## a-HfO2 with a surface OH coverage of 6.7 per nm², reaction O-H* + ZnEt2 → O-ZnEt* + C2H6 (ZnEt2 = diethylzinc), simulation cell cross-section 1.19 nm²
r2SCAN+rVV10 results
remark: one patch of a glass that a learned potential made
d_TS(H–C) of the bond formed in the reaction: 1.45 angstrom
d_TS(Zn–O) of the bond formed in the reaction: 2.64 angstrom
d_TS(O–H) of the bond cleaved in the reaction: 1.21 angstrom
d_TS(Zn–C) of the bond cleaved in the reaction: 2.11 angstrom
lower bound on the magnitude of the imaginary vibrational frequency at the transition state: 1017 1/cm
ZPE correction to the transition-state energy, relative to the separated reactants: -0.06 eV